Simulation summary

With PBEsol on rescaled r²SCAN geometries, we obtain for a free-standing 0.39 nm thick (001) film of WSi2 (space group I4/mmm) (3 atomic layers, both faces Si-terminated and cut 1.29 Å above the next W layer, 300 K, current along [010]) (remark: not checked against measurements; a lower magnetic state may have been missed) a ballistic conductance per width of 7.85 G₀/nm, a ballistic conductance per cross-sectional area of 1.56 ×10¹⁵ S/m², a ratio to the bulk's ballistic conductance per area of 11.5 and a ratio to the bulk's conductivity (at the same constant relaxation time) of 8.50.
With r2SCAN, we obtain for a self-supporting film (orientation (100), thickness 0.5 nm) of tantalum phosphide (space group I4_1md) (3 atomic layers thick, [001] transport direction, T = 300 K) (remark: not checked against measurements; magnetic here, unlike the bulk, perhaps spuriously) a ballistic conductance per width of 1.37 G₀/nm, a ballistic conductance per cross-sectional area of 0.212 ×10¹⁵ S/m², a ratio to the bulk's ballistic conductance per area of 9.03, a ratio to the bulk's conductivity (at the same constant relaxation time) of 4.76 and a share of the ballistic conductance in the majority spin channel of 67 %.
Calculations on a self-supporting film (orientation (110), thickness 0.44 nm) of gold (space group Fm-3m) (3 atomic layers thick, [001] transport direction, T = 300 K) with PBEsol + non-self-consistent spin-orbit coupling on rescaled r²SCAN geometries (remark: not checked against measurements) yield a ballistic conductance per width of 4.63 G₀/nm, a ballistic conductance per cross-sectional area of 0.829 ×10¹⁵ S/m², a ratio to the bulk's ballistic conductance per area of 0.938 and a ratio to the bulk's conductivity (at the same constant relaxation time) of 0.718.
Calculations on a self-supporting film (orientation (111), thickness 0.71 nm) of scandium trialuminide (space group Pm-3m) (3 atomic layers thick, top surface covered by an ordered nitrogen overlayer at 3.5 atoms nm⁻², T = 300 K, current ∥ [10-1]) with r2SCAN (remark: not checked against measurements) yield a ballistic conductance per width (Fermi level shifted by -0.2 eV) of 3.62 G₀/nm, a ballistic conductance per width (Fermi level shifted by -0.1 eV) of 3.39 G₀/nm, a ballistic conductance per width (Fermi level shifted by +0.1 eV) of 3.01 G₀/nm and a ballistic conductance per width (Fermi level shifted by +0.2 eV) of 3.42 G₀/nm.